Task: estimate the EAM (force field) result for NiAg₃ (P6₃/mmc, No. 194).
Answer: C44 27.09 GPa, Hill-averaged Poisson ratio 0.360, speed of sound (longitudinal, polycrystalline) 4.011 km/s, transverse elastic wave velocity in the polycrystal 1.876 km/s and Debye temperature from elastic constants 249.9 K

Task: estimate the PET-OMAD-S (machine-learned potential) result for Ti₅C₃P₂ (R3̄m, No. 166).
Answer: C44 186.5 GPa, Hill-averaged Poisson ratio 0.230, speed of sound (longitudinal, polycrystalline) 8.765 km/s, transverse elastic wave velocity in the polycrystal 5.188 km/s and Debye temperature from elastic constants 753.0 K

Q: What does MACE-MPA-0 (machine-learned potential) give for CaPbC2O6 (R-3)?
A: The C44 is 25.02 GPa, the Hill-averaged Poisson ratio is 0.338, the speed of sound (longitudinal, polycrystalline) is 4.697 km/s, the transverse elastic wave velocity in the polycrystal is 2.322 km/s and the Debye temperature from elastic constants is 322.2 K.

Task: estimate the MACE-MPA-0+D3(BJ) (machine-learned potential) result for RbTlHg2Sb2 (P-3m1).
Answer: C44 15.38 GPa, Hill-averaged Poisson ratio 0.320, speed of sound (longitudinal, polycrystalline) 2.289 km/s, transverse elastic wave velocity in the polycrystal 1.178 km/s and Debye temperature from elastic constants 122.9 K

Task: estimate the SevenNet-l3i5 (machine-learned potential) result for Ba₃Fe₂PbO₉ (P3̄m1, No. 164) (remark: not the ground state).
Answer: C44 51.35 GPa, Hill-averaged Poisson ratio 0.294, speed of sound (longitudinal, polycrystalline) 5.268 km/s, transverse elastic wave velocity in the polycrystal 2.845 km/s and Debye temperature from elastic constants 390.6 K

Task: estimate the MACE-MPA-0 (machine-learned potential) result for LiTaO2 (P63/mmc).
Answer: C44 72.28 GPa, Hill-averaged Poisson ratio 0.262, speed of sound (longitudinal, polycrystalline) 5.712 km/s, transverse elastic wave velocity in the polycrystal 3.244 km/s and Debye temperature from elastic constants 500.7 K

Task: estimate the MACE-MPA-0 (machine-learned potential) result for CoRuF₆ (P312, No. 149).
Answer: C44 32.10 GPa, Hill-averaged Poisson ratio 0.285, speed of sound (longitudinal, polycrystalline) 4.447 km/s, transverse elastic wave velocity in the polycrystal 2.438 km/s and Debye temperature from elastic constants 345.5 K

Q: What does MACE-MPA-0 (machine-learned potential) give for Fe3Ni4 (R3)?
A: The C44 is 64.88 GPa, the Hill-averaged Poisson ratio is 0.308, the speed of sound (longitudinal, polycrystalline) is 5.774 km/s, the transverse elastic wave velocity in the polycrystal is 3.042 km/s and the Debye temperature from elastic constants is 449.7 K.

Task: estimate the CHGNet 0.3.0 (machine-learned potential) result for MnCoF₆ (R3̄, No. 148).
Answer: C44 37.19 GPa, Hill-averaged Poisson ratio 0.191, speed of sound (longitudinal, polycrystalline) 3.929 km/s, transverse elastic wave velocity in the polycrystal 2.428 km/s and Debye temperature from elastic constants 342.8 K

Task: estimate the PET-OMat-S (machine-learned potential) result for YRu (P6₃/mmc, No. 194).
Answer: C44 35.88 GPa, Hill-averaged Poisson ratio 0.315, speed of sound (longitudinal, polycrystalline) 4.633 km/s, transverse elastic wave velocity in the polycrystal 2.406 km/s and Debye temperature from elastic constants 281.2 K

Task: estimate the MACE-MPA-0 (machine-learned potential) result for CsTaCl₃ (P6₃/mmc, No. 194).
Answer: C44 10.99 GPa, Hill-averaged Poisson ratio 0.279, speed of sound (longitudinal, polycrystalline) 2.465 km/s, transverse elastic wave velocity in the polycrystal 1.365 km/s and Debye temperature from elastic constants 149.4 K

Q: What does MACE-MPA-0 (machine-learned potential) give for AlHfTaO₆ (P4₂nm, No. 102)?
A: The C44 is 113.7 GPa, the Hill-averaged Poisson ratio is 0.273, the speed of sound (longitudinal, polycrystalline) is 6.617 km/s, the transverse elastic wave velocity in the polycrystal is 3.697 km/s and the Debye temperature from elastic constants is 546.3 K.

Q: What does SevenNet-l3i5 (machine-learned potential) give for Sc₂FeAl₄Ga₂ (I4/mmm, No. 139) (on the lattice of Sc2FeAl4Si2)?
A: The C44 is 13.71 GPa, the Hill-averaged Poisson ratio is 0.387, the speed of sound (longitudinal, polycrystalline) is 5.920 km/s, the transverse elastic wave velocity in the polycrystal is 2.543 km/s and the Debye temperature from elastic constants is 334.6 K.

Q: What does MACE-MPA-0 (machine-learned potential) give for SrPt2GaAl (I-4m2)?
A: The C44 is 35.30 GPa, the Hill-averaged Poisson ratio is 0.354, the speed of sound (longitudinal, polycrystalline) is 3.521 km/s, the transverse elastic wave velocity in the polycrystal is 1.675 km/s and the Debye temperature from elastic constants is 205.4 K.

Q: What does rigid-ion Morse (force field) give for CaZrO₃ (P4/mbm, No. 127)?
A: The C44 is 80.95 GPa, the Hill-averaged Poisson ratio is 0.266, the speed of sound (longitudinal, polycrystalline) is 8.341 km/s, the transverse elastic wave velocity in the polycrystal is 4.713 km/s and the Debye temperature from elastic constants is 657.8 K.

Q: What does SevenNet-l3i5 (machine-learned potential) give for InB₅AsSb₅ (P3m1, No. 156)?
A: The C44 is 31.22 GPa, the Hill-averaged Poisson ratio is 0.255, the theoretical Vickers hardness (H_v, empirical model) is 5.520 GPa, the speed of sound (longitudinal, polycrystalline) is 4.319 km/s, the transverse elastic wave velocity in the polycrystal is 2.476 km/s and the Debye temperature from elastic constants is 302.8 K.

Q: What does PET-OMat-S (machine-learned potential) give for Fe₂WCSn (P4/mmm, No. 123)?
A: The C44 is 58.85 GPa, the Hill-averaged Poisson ratio is 0.287, the speed of sound (longitudinal, polycrystalline) is 4.997 km/s, the transverse elastic wave velocity in the polycrystal is 2.729 km/s and the Debye temperature from elastic constants is 384.3 K.

Q: What does SevenNet-l3i5 (machine-learned potential) give for VNb₃C₂N₂ (P3m1, No. 156)?
A: The C44 is 101.7 GPa, the Hill-averaged Poisson ratio is 0.309, the speed of sound (longitudinal, polycrystalline) is 8.010 km/s, the transverse elastic wave velocity in the polycrystal is 4.208 km/s and the Debye temperature from elastic constants is 634.3 K.

Q: What does PET-OMat-S (machine-learned potential) give for Y₃FeInS₇ (P6₃, No. 173)?
A: The C44 is 27.39 GPa, the Hill-averaged Poisson ratio is 0.296, the speed of sound (longitudinal, polycrystalline) is 4.852 km/s, the transverse elastic wave velocity in the polycrystal is 2.612 km/s and the Debye temperature from elastic constants is 314.9 K.

Task: estimate the DFT-PBEsol result for Ti₁₀Mn₈FeMo (I4/mmm, No. 139).
Answer: C44 44.99 GPa, Hill-averaged Poisson ratio 0.356, speed of sound (longitudinal, polycrystalline) 6.404 km/s, transverse elastic wave velocity in the polycrystal 3.032 km/s and Debye temperature from elastic constants 432.7 K

Q: What does PET-OMat-S (machine-learned potential) give for Nb₂RuMo (P4/mmm, No. 123)?
A: The C44 is 67.01 GPa, the Hill-averaged Poisson ratio is 0.331, the speed of sound (longitudinal, polycrystalline) is 5.869 km/s, the transverse elastic wave velocity in the polycrystal is 2.950 km/s and the Debye temperature from elastic constants is 386.7 K.

Task: estimate the SevenNet-0 (machine-learned potential) result for BaPdPO₆ (P312, No. 149).
Answer: C44 36.61 GPa, Hill-averaged Poisson ratio 0.334, speed of sound (longitudinal, polycrystalline) 5.408 km/s, transverse elastic wave velocity in the polycrystal 2.699 km/s and Debye temperature from elastic constants 374.2 K

Q: What does MACE-MPA-0 (machine-learned potential) give for Ba₂TcO₄ (I4/mmm, No. 139)?
A: The C44 is 37.13 GPa, the Hill-averaged Poisson ratio is 0.294, the speed of sound (longitudinal, polycrystalline) is 4.688 km/s, the transverse elastic wave velocity in the polycrystal is 2.533 km/s and the Debye temperature from elastic constants is 335.6 K.

Task: estimate the DFT-PBEsol result for NbIrSi (F4̄3m, No. 216).
Answer: C44 105.5 GPa, Hill-averaged Poisson ratio 0.324, speed of sound (longitudinal, polycrystalline) 5.737 km/s, transverse elastic wave velocity in the polycrystal 2.925 km/s and Debye temperature from elastic constants 379.3 K